DFT results

compound	symmetry	case	functional	E_vac − E_F [eV]
AgAl2SiSr	Imm2, orthorhombic	(100) slab, film 6.3 angstroms in thickness	r²SCAN+SOC	3.79